First-principles data

- ordered W₀.₅Mo₀.₅GeSi (Amm2), W-site Zr (Zr_{W}), substituted fraction x = 1/6: HSE06 density of states within about 0.4 eV of the Fermi level 0.183 states/eV per atom
- InPt₇ (Fm3̄m): PBEsol density of states within about 0.4 eV of the Fermi level 1.013 states/eV per atom
- Co₁₂Hf₂P₇ (P6̄): LDA density of states within about 0.4 eV of the Fermi level 0.822 states/eV per atom, spin polarisation near the Fermi level -12.62 %, largest spin moment on one atom 0.573 μB
- Y₄CNSe₂ (P2/m), neutral Y self-interstitial (Yᵢ), 32-atom supercell: SOGGA density of states within about 0.4 eV of the Fermi level 0.303 states/eV per atom
- Rh₄MgSr₂As₃ (C222): LDA density of states within about 0.4 eV of the Fermi level 0.560 states/eV per atom
- ZnAuTi₄C₂ (P6̄m2), Zn-site Al (Al_{Zn}), substituted fraction x = 1/4: r2SCAN+SOC density of states within about 0.4 eV of the Fermi level 0.611 states/eV per atom
- Ge2Si5C (P3m1), In substituting for Si (site 3 of 5), 1 in 20: vdW-DF2 density of states within about 0.4 eV of the Fermi level 0.119 states/eV per atom
- Co₆Ti₅Sc (Immm): PBEsol density of states within about 0.4 eV of the Fermi level 1.053 states/eV per atom, spin polarisation near the Fermi level 8.94 %, shear modulus (Hill average) 57.52 GPa, Young's modulus (Hill average) 154.8 GPa, largest spin moment on one atom 0.672 μB, Poisson's ratio (Hill average) 0.345
- PtSSe (P3̄m1), neutral vacancy on the Se sublattice (V_{Se}), 24-atom supercell: rev-vdW-DF2 density of states within about 0.4 eV of the Fermi level 0.282 states/eV per atom
- Ga₂Pd₉NiMn₂ (Cmmm), mid pair: r2SCAN density of states within about 0.4 eV of the Fermi level 0.494 states/eV per atom, spin polarisation near the Fermi level -33.88 %, largest spin moment on one atom 4.236 μB
- InNi₄Zr (F4̄3m), Ni-site Pd (Pd_{Ni}), substituted fraction x = 1/16: r2SCAN+rVV10 density of states within about 0.4 eV of the Fermi level 0.785 states/eV per atom
- U2Fe2Sn (P4/mbm): r2SCAN+SOC (remark: doubtful: the average over energy may be far from the value at the Fermi level itself, and can even change the other way) density of states within about 0.4 eV of the Fermi level 1.357 states/eV per atom
- Bi₃In₄ (R3̄), neutral vacancy on the In sublattice (V_{In}) (site 2 of 3), 28-atom supercell: HSE06 density of states within about 0.4 eV of the Fermi level 0.349 states/eV per atom
- Pd₅Ti₃ (P4/mmm), Pd-site Be (Be_{Pd}) (next to 2 Pd and 8 Ti), Be doping level: 5%: OFR2 density of states within about 0.4 eV of the Fermi level 0.689 states/eV per atom
- ordered W₀.₇₅Mo₀.₂₅Ru₃ (Pmm2), neutral W-on-Ru antisite (W_{Ru}) (site 2 of 8), 32-atom supercell: HSE06 density of states within about 0.4 eV of the Fermi level 0.738 states/eV per atom
- purple gold (AuAl₂): SG4 (remark: doubtful) density of states within about 0.4 eV of the Fermi level 0.333 states/eV per atom
- Cu₆CaSi₂ (P4/mmm), Si-site Sb (Sb_{Si}), substituted fraction x = 1/8: r2SCAN density of states within about 0.4 eV of the Fermi level 0.274 states/eV per atom
- ordered Hf₀.₅Ti₂.₅N₂ (P1̄), neutral vacancy on the Ti sublattice (V_{Ti}) (site 3 of 3), 30-atom supercell: HSE06 density of states within about 0.4 eV of the Fermi level 0.367 states/eV per atom
- ScFeAl2 (P4/mmm): HSE06 (remark: doubtful: the run may have ended in a false, metastable or unconverged electronic or spin state) density of states within about 0.4 eV of the Fermi level 0.422 states/eV per atom, spin polarisation near the Fermi level -0.24 %, largest spin moment on one atom 2.323 μB
- PtAl5 (I4/mcm), Ir substituting for Pt, 1 in 4: r2SCAN (remark: doubtful) density of states within about 0.4 eV of the Fermi level 0.252 states/eV per atom
- Ni₄Pd₃Ge₄ (Imm2), Ge-site Si (Si_{Ge}) (9-fold site), substituted fraction x = 1/12: HSE06 density of states within about 0.4 eV of the Fermi level 0.271 states/eV per atom
- Zn₃RuZr₂ (R3̄m): HSE06 density of states within about 0.4 eV of the Fermi level 0.692 states/eV per atom
- ordered Hf₀.₅Ti₀.₅I₃ (P3̄1m): LDA density of states within about 0.4 eV of the Fermi level 0.527 states/eV per atom, spin polarisation near the Fermi level 56.24 %, largest spin moment on one atom 0.758 μB
- In₃AgAu₂Ca₃ (P31m), neutral Au-on-In antisite (Au_{In}), 27-atom supercell: OFR2 density of states within about 0.4 eV of the Fermi level 0.503 states/eV per atom